DFT results

At the r²SCAN+rVV10 on rescaled PBEsol geometries level, a cubic silver(111) slab (Fm-3m, #225) (assuming the surface does not reconstruct) (remark: not checked against measurements) shows a work function φ of 4.47 eV. In experiments on the (111) surface of Ag (Fm-3m), the work function is 4.5 eV (single crystal, (111) face, 298 K, UPS secondary electron cutoff).
According to B3LYP-D4/C-PCM, the first transition state in the aqueous cleavage of the Si-O bond of Si(CH3)-O at a corner of the cage Si4O6, whose other corners bear H (a cluster model of a low-k organosilicate) by HF with H3O⁺ (3 further explicit waters, etchant at 1 mol/L, its parts already together, associative path; at this point: Si-F forms and 2 H transfers) has a Si–O distance to the leaving group of 1.731 Å, a magnitude of the imaginary frequency ν‡ of 227 cm⁻¹, a r(Si–F, forming) of 2.127 Å and a forming bond–leaving group bond angle of 178 degrees.
According to B2GP-PLYP-D3(BJ)//ωB97X-D3(BJ), the gas-phase dissociative electron attachment e⁻ + SiCl3(Me-amd) → SiCl2(Me-amd) + Cl⁻ (Me-amd: N,N'-dimethylacetamidinato) (remark: not checked against measurements) has a thermochemical reaction threshold ΔE(0 K) of 1.07 eV.
According to HSE06-D3//r²SCAN+rVV10, NiCp2 adsorbed on α-cristobalite SiO2(101) with 4.9 single silanols per nm² (molecular adsorbate, areal density 0.61 nm⁻²) (remark: the same calculation in r2SCAN+rVV10 missed its lab check) has an adsorbate binding energy E_b (more negative = stronger binding) of -0.73 eV.
According to transition-state theory on r²SCAN+rVV10, the reaction RuO3(OH)* + H2 → (RuO3(OH)·H2)* (with its H-H bond parted) on hydroxylated monoclinic ZrO2(-111), with 4.5 bridging OH per nm², carrying the product of O-H* + RuO4 → O-RuO3(OH)* (1.33 nm² surface unit cell, gas-phase pressure of 10 Pa) (remark: not checked against measurements) has a log10 of the net rate per site in s⁻¹ at 150 °C, ignoring competing reactions of 1.5, a log10 of the net rate per site in s⁻¹ at 250 °C, ignoring competing reactions of 1.7, a log10 of the net rate per site in s⁻¹ at 350 °C, ignoring competing reactions of 1.9 and a log10 of the net rate per site in s⁻¹ at 450 °C, ignoring competing reactions of 2.0.
At the RPBE//rev-vdW-DF2 level, the reaction AlH2(dmap)* → AlH(dmap)* + H* on Cu(111) (dmap: 1-dimethylamino-2-propoxide) shows a forward barrier E_a,fwd, referenced to the adsorbed reactant of 0.05 eV and an E_a,app (from the gas-phase reactant) of -0.52 eV.
According to DFT-PBEsol, anatase TiO2 with 2 Ta for Ti and 2 N for O in 8 formula units (lowest arrangement found, stress-free, space group P2221, the ideal anatase cell's axes a ≤ b, single domain at 0 K and fixed strain) (remark: the same calculation in r2SCAN+rVV10 missed its lab check) has a ⟨ε_s⟩ of 54.5, a total (electronic + ionic) dielectric constant along a of 67.5, a static dielectric constant along b of 67.5 and a c-axis static κ of 28.3.
At the rev-vdW-DF2//r²SCAN+rVV10 level, the reaction O-H* + SiH2Cl2 → O-SiH2Cl* + HCl (first ligand exchange) on hydroxylated wurtzite ZnO(0001), with 5.6 bridging OH per nm² (1.08 nm² cell) (remark: r2SCAN+rVV10 missed its lab check on barriers; a more strongly bound state lies off this path; the polar slab has an unscreened field; the products lie above the transition state; the saddle covers only part of the step) shows a ΔE‡ (from the adsorbed state) of 0.34 eV.
At the RPBE//r²SCAN+rVV10 level, the etch step *MoCl3 + *Cl → MoCl4(g) (the Mo is an adatom, and takes Cl from the terrace) on Mo(110) with 3.6 Cl per nm² on its terrace (1.12 nm² cell) (remark: not checked against measurements; a structure isn't fully relaxed; its electronic state is in doubt; the open-shell product is less sure) shows a desorption energy (E_des) of the gas-phase product of 3.24 eV.
At the DFT (r2SCAN) level, a Ga atom (bonded to 4 O; 3.88 Å from the defect) at an O vacancy holding two H (charge 0; as two H on metals; the missing O was bonded to 3 In and 1 Ga; nearest metals Ga at 1.9 Å, In at 2.3 Å, In at 2.4 Å, In at 2.8 Å and In at 3.6 Å) in low-density a-InGaZnO₄ model with ρ = 5.53 g·cm⁻³ (remark: not checked against measurements; a learned potential made the glass; includes a lasting rearrangement of the glass; with the core hole its sign may differ) shows an initial-state contribution to the Ga 1s binding energy shift from the average over Ga atoms in the defect-free film of 0.16 eV and a defect-induced initial-state shift in the Ga 1s binding energy of the same atom of -0.14 eV.
At the RPBE//r²SCAN+rVV10 level, the etch step Cl2(g) → Cl (held as an anion, near the surface but with no covalent bond to it) + Cl (on 1 S) (Cl2 breaking its Cl-Cl bond) on monolayer MoS2 (periodic surface cell, 1.40 nm² in area) (remark: not checked against measurements; a lower path may exist) shows a barrier height measured from the adsorbed state of 1.64 eV, an energy of the transition state relative to the isolated reactants of 1.67 eV, a reverse barrier of 0.20 eV and a highest overall barrier between any state and a later state on the energy profile of 1.67 eV.
According to rev-vdW-DF2, a bilayer of WSSe (Se-W-S from the bottom) on MoSe2 in AbA AcA stacking (registry given bottom first, anions in caps, strained to a shared lattice constant a) (remark: not checked against measurements) has a potential step (top vacuum minus bottom vacuum) of -691.9 mV.
According to LAK on r²SCAN geometries, a Zn atom (bonded to 4 O; 3.74 Å from the defect) at an O vacancy holding one H (charge +1; as H on metal; the missing O was bonded to 1 In, 1 Ga and 1 Zn; nearest metals Ga at 1.8 Å, Zn at 2.0 Å, In at 2.5 Å, Zn at 3.3 Å and In at 3.8 Å) in amorphous In-Ga-Zn-O (In:Ga:Zn = 5:1:6) (remark: such values missed their lab check; a learned potential made the glass) has a ⁶⁷Zn NQCC (C_Q) of 39.0 MHz.
According to r²SCAN on HSE06 geometries, an Al dopant on a Hf site (Al_Hf) in monoclinic hafnium oxide (P2₁/c, #14) (charge 0, spin 1/2, about C1 symmetry, nucleus: O with 1 Al at 1.85 Å and 2 Hf at 2.03 to 2.13 Å, 2.65 Å from the atom with the most spin) (remark: a lower, rearranged state exists; in a test radical the isotropic part was over 25% off the all-electron value) has an isotropic hyperfine parameter a for ¹⁷O of -10.5 MHz and an electron–nuclear dipolar coupling constant T for ¹⁷O (A∥ = A_iso + 2T) of -9.50 MHz.
At the r²SCAN with semicore states level, a Zn atom (bonded to 4 O at 1.93 to 2.09 Å) in amorphous In-Zn-O with In:Zn = 1:2 (melt-quench model no. 1, without defects) (remark: such values missed their lab check; a learned potential made the glass) shows a ⁶⁷Zn NQCC (C_Q) of 23.8 MHz.
At the rev-vdW-DF2 level, cyclo[CCCHCHCH] adsorbed on Sc/Si-terminated ScSi(010) (axes c < a < b) shows a sum of net atomic Bader charges over the adsorbate of -2.03 e, a work function change upon adsorption at one adsorbate per 1.16 nm² of 0.25 eV and a largest harmonic frequency of the adsorbed species of 3092 cm⁻¹.